Relaxed structures from a DFT study of these cases:
- an N vacancy with added 2 H near the interface of Al2O3 on GaN(0001)
- an N vacancy near the interface of Al2O3 on GaN(0001)

They can include metastable forms and reference structures, such as a clean host or a free molecule. Learned potentials proposed many of the starting structures, and made any amorphous part.

A periodic cell (Al52Ga75H6N74O79, charge +1), relaxed in r2SCAN:
286
Lattice="11.4785 0 0 -0.4415 11.47 0 -0.3313 -0.3754 23.6772" pbc="T T T"
N 2.546 3.979 0.032
N 7.875 5.489 0.038
N 0.823 10.075 0.044
N 8.744 2.451 0.103
N 10.94 4.765 0.075
N 4.782 6.251 0.146
N 6.988 8.55 0.147
N 6.556 0.189 0.212
N 0.347 1.669 0.198
N 1.737 7.019 0.217
N 3.93 9.382 0.155
N 10.094 7.827 0.337
N 9.17 10.884 0.287
Ga 5.167 1.488 0.665
Ga 2.169 2.189 0.694
Ga 7.356 3.728 0.66
Ga 4.316 4.466 0.728
Ga 1.225 5.191 0.681
Ga 2.571 10.632 0.732
Ga 8.313 0.731 0.845
Ga 10.476 2.992 0.751
Ga 9.589 5.987 0.777
Ga 6.576 6.746 0.758
Ga 3.535 7.58 0.765
Ga 0.429 8.327 0.777
Ga 5.696 9.846 0.778
Ga 10.983 11.317 0.799
Ga 8.705 9.083 0.872
N 1.143 5.108 2.642
N 5.178 1.452 2.662
N 2.103 2.219 2.678
N 10.483 2.942 2.709
N 7.377 3.702 2.669
N 4.292 4.511 2.704
N 9.594 5.982 2.748
N 6.581 6.793 2.725
N 3.65 7.652 2.663
N 0.687 8.315 2.737
N 5.707 9.932 2.717
N 2.545 10.644 2.71
N 8.307 0.694 2.773
H 1.298 6.09 2.837
N 8.684 9.118 2.8
N 10.958 11.351 2.75
H -0.006 7.663 3.096
Ga 5.612 3.22 3.337
Ga 4.817 6.276 3.342
Ga 3.974 9.485 3.341
Ga 6.53 0.239 3.375
Ga 3.425 0.964 3.352
Ga 0.349 1.691 3.369
Ga 8.715 2.473 3.383
Ga 2.554 3.981 3.391
Ga 10.878 4.685 3.421
Ga 7.793 5.437 3.37
Ga 6.891 8.599 3.408
Ga 9.179 10.897 3.426
Ga 0.809 10.159 3.455
Ga 9.595 7.686 3.552
Ga 2.178 7.604 3.868
N 6.521 0.227 5.321
N 3.374 0.969 5.31
N 0.329 1.65 5.325
N 8.705 2.465 5.334
N 5.587 3.239 5.296
N 2.445 4.107 5.337
N 10.854 4.688 5.344
N 7.807 5.494 5.316
N 4.788 6.297 5.299
N 6.944 8.605 5.349
N 3.936 9.479 5.308
N 9.941 7.771 5.38
N 0.773 9.959 5.377
N 9.173 10.876 5.364
Ga 4.259 4.53 5.936
Ga 3.527 7.653 5.89
Ga 8.281 0.692 5.992
Ga 5.15 1.458 5.96
Ga 2.058 2.262 5.985
Ga 10.478 2.915 6.005
Ga 7.357 3.719 5.973
Ga 9.551 5.954 6.021
Ga 6.534 6.804 5.972
Ga 8.701 9.119 6.037
Ga 5.666 9.933 5.995
Ga 2.516 10.636 5.986
Ga -0.524 11.32 6.019
Ga 1.048 5.451 6.05
Ga 0.314 8.036 6.057
N 3.373 7.576 7.827
N 8.267 0.662 7.939
N 5.146 1.45 7.902
N 2.067 2.201 7.939
N 7.379 3.731 7.918
N 4.281 4.513 7.874
N 6.514 6.819 7.907
N 5.613 9.889 7.929
N 2.499 10.628 7.925
N -0.1 -0.109 7.961
N 10.484 2.936 7.957
N 1.171 5.238 8.028
N 9.568 6.002 7.951
N 0.299 8.305 7.997
N 8.732 9.089 7.962
Ga 5.597 3.232 8.522
Ga 4.729 6.305 8.479
Ga 3.831 9.366 8.535
Ga 6.482 0.214 8.59
Ga 3.394 0.93 8.586
Ga 0.321 1.659 8.639
Ga 8.707 2.445 8.57
Ga 2.538 3.977 8.554
Ga 10.866 4.726 8.626
Ga 7.799 5.519 8.591
Ga 1.637 7.043 8.597
Ga 10.024 7.774 8.63
Ga 6.945 8.618 8.554
Ga 0.76 10.073 8.63
Ga 9.171 10.88 8.616
N 5.601 3.248 10.45
N 4.749 6.329 10.401
N 6.45 0.262 10.534
N 3.373 0.915 10.539
N 8.715 2.446 10.503
N 2.583 3.97 10.511
N 7.779 5.529 10.546
N 6.959 8.669 10.476
N 3.827 9.368 10.47
N 0.314 1.625 10.625
N 10.844 4.735 10.589
N 1.681 7.026 10.575
N 10.034 7.744 10.57
N 0.773 10.013 10.591
N 9.19 10.885 10.555
Ga 1.203 5.208 11.011
Ga 7.365 3.711 11.068
Ga 4.352 4.563 11.074
Ga 6.477 6.87 11.093
Ga 3.465 7.59 11.104
Ga 8.745 9.109 11.127
Ga 5.598 9.928 11.079
Ga 8.249 0.667 11.21
Ga 5.095 1.528 11.2
Ga 2.092 2.204 11.181
Ga 10.454 2.917 11.169
Ga 2.511 10.6 11.212
Ga 9.506 6.011 11.305
Ga 0.314 8.229 11.266
Ga -0.532 11.264 11.324
H 8.276 0.6 12.742
O 1.11 5.013 12.843
O 7.304 3.343 12.886
O 4.798 4.803 12.904
O 6.569 7.389 12.855
O 3.884 7.52 12.897
O 9.06 8.961 12.949
O 5.3 10.016 12.888
O 4.681 1.995 12.986
O 1.824 2.417 13.009
O 10.402 2.992 13.103
O -0.264 10.704 13.117
O 2.537 10.809 13.087
O 9.019 6.126 13.157
O 0.21 7.835 13.162
Al 8.129 7.667 13.686
Al 5.609 3.335 13.761
Al 0.546 3.559 13.79
Al 5.287 8.409 13.82
Al 8.732 2.905 13.904
Al 4.048 6.074 13.917
Al 0.85 6.372 13.936
Al 4.128 10.917 13.974
Al 10.564 9.189 14.093
Al 1.131 11.097 14.322
Al 2.943 2.36 14.41
O 2.445 6.19 14.748
O 8.678 1.333 14.767
O -0.267 5.242 14.849
Al 9.359 5.739 14.928
O 6.961 8.631 14.868
O 5.574 0.482 14.999
O 4.14 3.622 14.986
O 4.253 9.437 14.991
O 5.075 6.866 15.087
O 9.637 7.628 15.119
O 0.467 0.748 15.23
O 3.118 0.705 15.172
O 6.663 2.983 15.234
O 8.97 4.033 15.191
O 0.711 9.563 15.23
O 9.454 10.261 15.241
O 1.438 3.109 15.313
Al 10.183 0.519 15.388
Al 7.051 1.18 15.595
O 7.54 5.961 15.684
Al 7.967 9.651 15.946
Al 6.501 7.332 16.142
Al 7.458 4.235 16.291
Al 4.532 0.851 16.493
Al 2.475 6.521 16.481
Al 0.686 2.028 16.624
Al -0.099 5.158 16.644
O 7.261 11.099 16.569
Al 4.33 3.968 16.715
Al 4.102 9.184 16.68
O 10.361 1.56 16.807
O 0.764 6.665 16.816
O 2.655 8.22 16.866
Al 0.966 8.956 16.871
O 9.766 5.837 16.985
Al 9.598 7.62 17.035
O 7.963 8.294 17.103
O 6.167 1.456 17.212
O 3.822 2.367 17.268
O 5.909 4.533 17.363
O 3.2 5.214 17.416
O 5.348 8.073 17.372
O 10.745 8.905 17.441
O 0.154 3.661 17.505
O 4.009 10.774 17.476
O 8.502 3.837 17.78
Al 9.511 2.449 18.029
Al 7.14 0.36 18.081
O 1.533 1.426 18.137
O 1.547 9.818 18.454
Al 9.068 5.367 18.709
O 8.5 1.165 18.758
Al 3.298 2.306 18.953
O 9.693 7.21 19.027
Al 5.085 7.681 19.077
Al 10.294 9.33 19.11
Al 1.557 -0.036 19.174
Al 5.893 4.634 19.186
O 5.925 10.786 19.265
O -0.61 11.044 19.291
Al 0.334 3.47 19.359
O 2.168 3.672 19.405
Al 2.926 5.33 19.369
O 4.648 6.012 19.423
O 1.652 6.64 19.44
O 8.71 10.127 19.395
Al 4.112 10.657 19.369
O 10.56 2.22 19.465
O 10.697 4.949 19.506
O 3.759 8.816 19.455
O 3.398 0.589 19.594
Al 1.945 8.446 19.642
Al 9.884 0.513 19.683
O 4.826 3.256 19.661
O 7.531 5.219 19.704
Al -0.207 6.676 19.841
O 6.521 8.085 19.948
Al 7.135 9.68 19.868
O 0.11 8.513 20.094
O 1.592 -0.294 21.135
O 6.73 2.043 21.344
O 0.537 3.59 21.303
O 3.043 5.153 21.302
O 3.997 10.631 21.325
O 9.35 0.637 21.418
O 3.431 2.269 21.542
Al 5.249 2.92 21.529
O 5.817 4.753 21.524
O 2.048 8.633 21.469
O 8.945 3.842 21.559
Al 7.606 5.127 21.633
O 10.804 6.322 21.584
O 7.256 9.756 21.643
Al 3.173 0.451 21.667
O 8.048 6.914 21.749
O 4.851 7.636 21.743
Al 2.251 3.625 21.802
Al 10.599 4.502 21.846
O 10.045 9.258 21.78
Al 0.491 9.584 21.758
Al 8.345 2.121 21.891
Al 6.652 8.064 21.882
Al 4.496 5.886 21.959
Al 3.682 9.003 21.974
Al 8.78 10.479 22.137
Al 9.651 7.525 22.169
H 6.26 -0.187 22.867
H -0.003 1.27 22.854
H 1.419 6.666 22.873
N 5.268 2.862 23.646
N 3.102 0.512 23.65

A periodic cell (Al52Ga75H6N74O79, charge +5), relaxed in r2SCAN:
286
Lattice="11.4785 0 0 -0.4415 11.47 0 -0.3313 -0.3754 23.6772" pbc="T T T"
N 2.545 3.989 0.017
N 10.92 4.78 0.042
N 7.859 5.493 0.041
N 0.802 10.121 0.033
N 8.728 2.461 0.097
N 4.771 6.253 0.143
N 3.918 9.393 0.142
N 6.541 0.188 0.206
N 0.336 1.699 0.166
N 6.965 8.555 0.15
N 10.032 7.837 0.311
N 9.147 10.9 0.271
N 1.697 7.059 0.389
Ga 5.162 1.492 0.635
Ga 2.165 2.188 0.645
Ga 7.347 3.733 0.643
Ga 0.308 8.397 0.555
Ga 10.455 3.008 0.71
Ga 4.314 4.458 0.701
Ga 1.183 5.112 0.673
Ga 6.576 6.746 0.739
Ga 3.613 7.619 0.723
Ga 2.567 10.649 0.689
Ga 8.293 0.745 0.819
Ga 9.57 5.978 0.753
Ga 5.688 9.856 0.771
Ga 10.941 11.371 0.757
Ga 8.664 9.116 0.859
N 2.109 2.198 2.649
N 5.185 1.445 2.65
N 10.494 2.981 2.691
N 7.391 3.726 2.666
N 4.3 4.492 2.7
N 1.213 5.19 2.683
N 9.61 6.003 2.732
N 6.544 6.788 2.724
Ga 1.763 6.952 2.691
N 3.503 7.583 2.726
N 5.649 9.871 2.729
N 2.54 10.636 2.677
N 10.937 11.392 2.717
N 8.287 0.696 2.76
N 8.711 9.105 2.797
N 0.384 8.283 2.982
Ga 6.511 0.201 3.333
Ga 3.443 0.956 3.307
Ga 0.346 1.725 3.319
Ga 8.719 2.485 3.336
Ga 5.643 3.211 3.303
Ga 2.565 3.947 3.319
Ga 10.921 4.739 3.347
Ga 7.835 5.477 3.33
Ga 4.8 6.246 3.305
Ga 3.881 9.407 3.303
Ga 9.941 7.771 3.358
Ga 6.934 8.577 3.364
Ga 0.812 10.236 3.361
Ga 9.164 10.9 3.379
H 0.563 8.169 3.988
N 6.517 0.198 5.294
N 3.419 0.931 5.282
N 0.347 1.721 5.297
N 8.729 2.471 5.306
N 5.636 3.231 5.282
N 2.55 3.991 5.305
N 10.935 4.764 5.317
N 7.867 5.506 5.298
N 4.766 6.279 5.292
N 10.029 7.807 5.327
N 6.931 8.584 5.325
N 3.853 9.416 5.265
N 0.773 10.126 5.325
N 9.178 10.885 5.337
Ga 5.184 1.451 5.936
Ga 7.402 3.729 5.949
Ga 4.329 4.484 5.93
Ga 6.59 6.781 5.937
Ga 3.761 7.702 5.927
Ga 11.347 -0.008 6.005
Ga 8.277 0.693 5.962
Ga 2.112 2.155 5.982
Ga 10.461 2.932 5.983
Ga 9.603 6.018 5.993
Ga 8.663 9.129 5.982
Ga 5.662 9.922 5.952
Ga 2.531 10.656 5.995
Ga 1.132 4.895 6.128
Ga 0.001 8.638 6.174
N 3.184 7.641 7.731
N -0.087 -0.083 7.946
N 8.28 0.656 7.906
N 5.162 1.417 7.877
N 2.094 2.211 7.933
N 10.513 2.951 7.933
N 7.417 3.728 7.899
N 4.324 4.494 7.872
N 9.636 6.021 7.925
H 3.524 6.697 7.927
N 6.61 6.802 7.879
N 8.732 9.098 7.92
N 5.601 9.848 7.886
N 2.508 10.619 7.923
N 1.213 5.254 7.974
N 0.244 8.367 7.987
Ga 5.665 3.15 8.524
Ga 6.508 0.185 8.57
Ga 3.416 0.932 8.61
Ga 8.734 2.426 8.568
Ga 2.596 3.956 8.616
Ga 10.87 4.719 8.648
Ga 7.92 5.481 8.598
Ga 1.491 7.075 8.619
Ga 6.962 8.625 8.56
Ga 3.851 9.411 8.583
Ga 9.18 10.886 8.614
Ga 0.34 1.677 8.667
Ga 5.146 5.99 8.681
Ga 9.968 7.789 8.669
Ga 0.773 10.142 8.693
N 5.631 3.242 10.428
N 6.48 0.235 10.494
N 3.393 0.912 10.541
N 8.742 2.439 10.488
N 2.6 3.97 10.534
N 7.817 5.523 10.536
N 4.8 6.293 10.458
N 1.678 7.029 10.537
N 6.979 8.657 10.469
N 3.842 9.355 10.475
N 9.214 10.882 10.541
N 0.341 1.632 10.636
N 10.871 4.736 10.579
N 10.049 7.748 10.578
N 0.789 10.019 10.61
Ga 1.218 5.209 11.048
Ga 7.396 3.7 11.082
Ga 4.372 4.505 11.149
Ga 3.478 7.579 11.1
Ga 5.627 9.919 11.098
Ga 8.268 0.659 11.21
Ga 5.147 1.5 11.188
Ga 2.117 2.19 11.244
Ga 10.468 2.913 11.196
Ga 6.542 6.87 11.157
Ga 8.759 9.121 11.156
Ga 9.535 6.014 11.345
Ga 0.319 8.244 11.311
Ga 2.529 10.604 11.251
Ga -0.525 11.277 11.359
H 8.277 0.575 12.737
O 4.775 1.949 12.933
O 7.321 3.349 12.881
O 4.821 4.786 12.932
O 1.106 5.052 12.855
O 6.603 7.41 12.882
O 3.906 7.505 12.873
O 5.307 10.024 12.884
O 1.829 2.464 13.05
O 9.082 8.975 12.959
O 10.393 3.019 13.1
O -0.252 10.728 13.131
O 2.542 10.823 13.097
O 9.035 6.134 13.158
O 0.23 7.85 13.166
Al 8.159 7.689 13.736
Al 5.613 3.29 13.777
Al 0.509 3.614 13.824
Al 5.301 8.425 13.845
Al 8.721 2.913 13.931
Al 4.069 6.078 13.926
Al 0.863 6.401 13.98
Al 4.139 10.945 13.974
Al 10.571 9.221 14.131
Al 1.137 11.119 14.367
Al 2.846 2.389 14.53
O 2.473 6.189 14.748
O 8.673 1.329 14.756
O -0.263 5.239 14.847
Al 9.362 5.74 14.944
O 6.966 8.657 14.883
O 5.561 0.503 15.013
O 4.13 3.586 14.987
O 4.25 9.455 14.981
O 5.089 6.889 15.082
O 9.633 7.634 15.119
O 3.09 0.714 15.185
O 6.683 2.99 15.228
O 8.98 4.04 15.208
O 0.702 9.568 15.232
O 0.457 0.766 15.265
O 9.451 10.274 15.26
Al 10.171 0.536 15.414
O 1.381 3.147 15.356
Al 7.05 1.185 15.609
O 7.554 5.982 15.683
Al 7.96 9.677 15.973
Al 6.508 7.349 16.159
Al 7.454 4.253 16.294
Al 4.526 0.864 16.506
Al 2.497 6.541 16.479
Al -0.082 5.183 16.65
O 7.256 11.126 16.588
Al 0.641 2.057 16.67
Al 4.318 3.972 16.717
O 0.769 6.715 16.739
Al 4.104 9.205 16.673
O 10.33 1.603 16.821
O 2.668 8.233 16.877
Al 0.96 8.929 16.868
O 9.784 5.846 17.005
Al 9.584 7.622 17.045
O 7.957 8.307 17.119
O 6.15 1.483 17.219
O 3.79 2.376 17.263
O 5.893 4.556 17.342
O 3.181 5.216 17.421
O 5.34 8.087 17.375
O 10.736 8.898 17.441
O 4 10.786 17.481
O 0.157 3.711 17.552
O 8.48 3.864 17.793
Al 7.111 0.385 18.099
Al 9.464 2.465 18.054
O 1.512 1.471 18.173
O 1.536 9.826 18.45
Al 9.052 5.376 18.732
O 8.472 1.177 18.784
Al 3.274 2.316 18.949
O 9.678 7.199 19.053
Al 5.067 7.688 19.074
Al 10.287 9.364 19.09
Al 1.546 -0.023 19.163
Al 5.875 4.641 19.16
O 5.909 10.792 19.269
O -0.622 11.068 19.275
Al 0.323 3.459 19.381
Al 2.901 5.35 19.364
O 4.628 6.019 19.442
O 1.616 6.655 19.416
O 8.706 10.137 19.426
Al 4.102 10.667 19.366
O 10.53 2.234 19.475
O 2.162 3.685 19.459
O 3.745 8.82 19.495
O 3.386 0.6 19.598
O 4.815 3.266 19.647
O 10.658 4.938 19.616
Al 1.928 8.457 19.632
Al 9.87 0.528 19.687
O 7.499 5.227 19.709
Al -0.221 6.696 19.86
Al 7.119 9.684 19.861
O 6.499 8.091 19.951
O 0.089 8.543 20.09
O 1.576 -0.276 21.128
O 0.518 3.56 21.325
O 2.997 5.199 21.317
O 3.986 10.646 21.33
O 9.345 0.651 21.425
O 6.709 2.03 21.35
O 3.433 2.283 21.55
Al 5.237 2.92 21.496
O 5.79 4.743 21.546
O 2.014 8.631 21.482
Al 3.168 0.467 21.631
O 8.912 3.851 21.566
Al 7.573 5.121 21.612
O 10.823 6.372 21.622
O 7.232 9.758 21.645
Al 2.241 3.635 21.749
O 8.007 6.907 21.747
Al 0.463 9.609 21.695
Al 10.577 4.523 21.757
O 4.833 7.64 21.761
O 10.031 9.268 21.794
Al 8.329 2.127 21.872
Al 4.481 5.892 21.927
Al 6.624 8.071 21.866
Al 3.666 9.009 21.925
Al 9.596 7.538 22.113
Al 8.755 10.49 22.111
H -0.019 1.31 22.819
H 6.244 -0.204 22.86
H 1.411 6.672 23.036
N 3.096 0.518 23.633
N 5.263 2.864 23.655

A periodic cell (Al52Ga75H6N74O79, charge +5), relaxed in r2SCAN:
286
Lattice="11.4785 0 0 -0.4415 11.47 0 -0.3313 -0.3754 23.6772" pbc="T T T"
N 10.916 4.773 0.03
N 7.85 5.485 0.032
N 0.804 10.115 0.027
N 8.723 2.451 0.09
N 4.77 6.242 0.13
N 6.96 8.547 0.148
N 3.919 9.385 0.13
N 6.538 0.176 0.205
N 0.336 1.687 0.157
N 10.028 7.834 0.298
N 9.145 10.893 0.265
N 1.698 7.053 0.365
Ga 0.307 8.388 0.521
Ga 5.16 1.482 0.63
Ga 2.168 2.178 0.631
Ga 7.342 3.726 0.635
Ga 1.193 5.106 0.627
Ga 10.454 2.996 0.678
Ga 4.315 4.45 0.69
Ga 9.56 5.979 0.727
Ga 6.569 6.739 0.736
Ga 3.621 7.611 0.712
Ga 2.571 10.635 0.689
Ga 10.94 11.358 0.749
Ga 8.288 0.734 0.812
Ga 5.68 9.845 0.774
Ga 8.658 9.11 0.851
N 5.182 1.436 2.645
N 2.109 2.181 2.641
N 1.224 5.175 2.636
N 10.49 2.959 2.683
N 7.39 3.721 2.663
N 4.3 4.483 2.689
N 9.6 6.006 2.71
N 6.536 6.78 2.719
Ga 1.765 6.943 2.658
N 3.503 7.569 2.704
N 5.638 9.858 2.733
N 2.545 10.614 2.679
N 10.935 11.38 2.714
N 8.28 0.688 2.757
N 8.705 9.102 2.79
N 0.384 8.263 2.993
Ga 10.921 4.724 3.224
Ga 6.501 0.188 3.33
Ga 3.446 0.937 3.305
Ga 0.351 1.71 3.3
Ga 8.709 2.477 3.318
Ga 5.639 3.203 3.3
Ga 2.568 3.933 3.303
Ga 7.826 5.475 3.323
Ga 4.789 6.239 3.314
Ga 3.875 9.372 3.329
Ga 9.936 7.776 3.351
Ga 6.927 8.569 3.367
Ga 0.814 10.224 3.356
Ga 9.159 10.894 3.374
H 0.597 8.176 3.994
H -0.078 6.072 4.91
N 11.091 5.134 5.205
N 6.506 0.186 5.289
N 3.426 0.9 5.278
N 0.354 1.715 5.291
N 8.725 2.478 5.296
N 5.641 3.217 5.275
N 2.563 3.942 5.287
N 7.855 5.503 5.292
N 4.754 6.262 5.282
N 10.016 7.829 5.331
N 6.931 8.582 5.323
N 3.845 9.355 5.291
N 0.777 10.113 5.322
N 9.176 10.895 5.333
Ga 5.183 1.446 5.949
Ga 4.337 4.471 5.947
Ga 11.361 -0.055 6.007
Ga 8.248 0.667 5.967
Ga 2.139 2.122 5.992
Ga 7.386 3.734 5.964
Ga 9.519 6.072 6.044
Ga 6.564 6.781 5.956
Ga 8.654 9.139 5.988
Ga 5.649 9.905 5.963
Ga 2.547 10.623 6.005
Ga 10.408 2.684 6.079
Ga 3.778 7.655 6.062
Ga 1.215 4.824 6.199
Ga 0.011 8.625 6.192
N -0.078 -0.098 7.944
N 8.29 0.667 7.904
N 5.168 1.44 7.884
N 2.093 2.194 7.933
N 10.519 2.955 7.939
N 7.411 3.734 7.897
N 4.308 4.499 7.87
N 9.59 6.016 7.943
N 6.53 6.807 7.885
N 3.413 7.56 7.89
N 8.756 9.088 7.919
N 5.618 9.872 7.892
N 2.519 10.619 7.927
N 1.213 5.228 8.004
N 0.322 8.313 7.985
Ga 5.637 3.213 8.527
Ga 4.781 6.263 8.537
Ga 6.961 8.612 8.549
Ga 6.505 0.199 8.577
Ga 3.433 0.923 8.616
Ga 8.703 2.441 8.588
Ga 2.617 3.935 8.63
Ga 7.811 5.512 8.608
Ga 1.672 7.051 8.606
Ga 3.86 9.386 8.587
Ga 9.182 10.88 8.618
Ga 0.363 1.655 8.689
Ga 10.857 4.747 8.657
Ga 10.008 7.778 8.671
Ga 0.798 10.117 8.695
N 5.633 3.245 10.432
N 4.778 6.314 10.426
N 6.487 0.245 10.5
N 3.396 0.914 10.544
N 8.744 2.445 10.493
N 2.607 3.966 10.54
N 7.807 5.529 10.54
N 1.692 7.024 10.544
N 6.983 8.662 10.458
N 3.847 9.369 10.49
N 9.217 10.883 10.54
N 0.345 1.631 10.641
N 10.87 4.736 10.578
N 10.057 7.748 10.575
N 0.793 10.016 10.61
Ga 1.226 5.21 11.043
Ga 7.389 3.711 11.084
Ga 4.392 4.544 11.113
Ga 6.507 6.868 11.119
Ga 3.489 7.584 11.117
Ga 8.758 9.116 11.146
Ga 5.632 9.924 11.093
Ga 8.272 0.661 11.213
Ga 5.149 1.512 11.19
Ga 10.472 2.916 11.198
Ga 2.13 2.195 11.251
Ga 9.523 6.015 11.333
Ga 0.332 8.231 11.299
Ga 2.537 10.605 11.255
Ga -0.521 11.269 11.36
H 8.302 0.583 12.74
O 4.773 1.942 12.94
O 7.321 3.344 12.881
O 4.82 4.787 12.919
O 1.097 5.043 12.85
O 6.594 7.408 12.858
O 3.902 7.514 12.894
O 5.324 10.025 12.885
O 9.082 8.97 12.951
O 1.823 2.455 13.054
O 10.393 3.015 13.101
O -0.249 10.727 13.131
O 2.546 10.826 13.103
O 9.032 6.131 13.152
O 0.231 7.847 13.162
Al 8.148 7.683 13.713
Al 5.608 3.295 13.767
Al 0.508 3.61 13.822
Al 5.303 8.418 13.835
Al 8.72 2.91 13.928
Al 4.072 6.071 13.922
Al 0.864 6.396 13.97
Al 4.152 10.937 13.964
Al 10.573 9.215 14.122
Al 1.14 11.117 14.369
Al 2.847 2.388 14.528
O 2.471 6.178 14.743
O 8.67 1.328 14.759
O -0.265 5.241 14.846
Al 9.361 5.738 14.931
O 6.967 8.644 14.874
O 5.556 0.5 15.014
O 4.126 3.592 14.982
O 4.258 9.451 14.977
O 5.09 6.875 15.086
O 9.635 7.628 15.113
O 3.08 0.719 15.197
O 6.676 2.991 15.226
O 8.98 4.038 15.206
O 0.703 9.563 15.231
O 0.454 0.763 15.267
O 9.45 10.27 15.255
Al 10.169 0.532 15.413
O 1.378 3.148 15.357
Al 7.043 1.186 15.605
O 7.56 5.979 15.686
Al 7.957 9.673 15.96
Al 6.508 7.342 16.153
Al 7.454 4.251 16.29
Al 4.519 0.86 16.501
Al 2.501 6.536 16.471
Al -0.08 5.185 16.646
O 7.25 11.119 16.581
Al 0.64 2.055 16.665
Al 4.318 3.97 16.711
O 0.773 6.717 16.738
Al 4.108 9.2 16.666
O 10.328 1.603 16.819
O 2.674 8.227 16.875
Al 0.96 8.913 16.861
O 9.789 5.848 17.017
Al 9.581 7.622 17.024
O 7.957 8.309 17.115
O 6.146 1.479 17.217
O 3.788 2.375 17.26
O 5.891 4.555 17.34
O 3.178 5.212 17.423
O 5.343 8.084 17.373
O 10.736 8.887 17.439
O 4 10.78 17.477
O 0.161 3.715 17.553
O 8.478 3.861 17.792
Al 7.106 0.376 18.09
Al 9.455 2.458 18.051
O 1.506 1.474 18.177
O 1.536 9.819 18.445
Al 9.051 5.377 18.729
O 8.467 1.167 18.779
Al 3.274 2.309 18.943
O 9.675 7.197 19.07
Al 5.067 7.681 19.068
Al 10.282 9.35 19.085
Al 1.543 -0.03 19.154
Al 5.874 4.635 19.153
O 5.907 10.784 19.265
O -0.624 11.057 19.267
Al 0.322 3.445 19.373
Al 2.899 5.346 19.357
O 4.627 6.014 19.443
O 1.612 6.649 19.414
O 8.705 10.13 19.431
Al 4.101 10.661 19.357
O 10.523 2.228 19.471
O 2.164 3.677 19.469
O 3.745 8.813 19.497
O 3.383 0.592 19.59
O 4.815 3.258 19.642
O 10.653 4.928 19.629
Al 1.928 8.452 19.625
Al 9.868 0.518 19.679
O 7.496 5.223 19.705
Al -0.22 6.692 19.859
O 6.498 8.084 19.949
Al 7.116 9.677 19.856
O 0.09 8.54 20.088
O 1.574 -0.279 21.123
O 6.705 2.014 21.345
O 0.514 3.544 21.321
O 2.992 5.195 21.311
O 3.988 10.64 21.324
O 9.345 0.646 21.42
O 3.437 2.271 21.542
Al 5.236 2.909 21.485
O 5.787 4.731 21.54
O 2.013 8.626 21.477
Al 3.168 0.457 21.623
O 8.904 3.842 21.561
Al 7.567 5.114 21.604
O 10.825 6.369 21.623
O 7.229 9.751 21.643
Al 2.243 3.623 21.722
Al 10.571 4.517 21.729
O 8.002 6.899 21.745
Al 0.463 9.605 21.683
O 4.833 7.632 21.758
O 10.03 9.265 21.79
Al 8.324 2.117 21.86
Al 4.481 5.883 21.913
Al 6.62 8.064 21.862
Al 3.666 9.002 21.913
Al 9.592 7.535 22.096
Al 8.752 10.484 22.102
H -0.015 1.293 22.811
H 6.24 -0.22 22.859
H 1.425 6.682 23.012
N 3.096 0.505 23.629
N 5.263 2.852 23.65
N 2.219 3.598 23.672
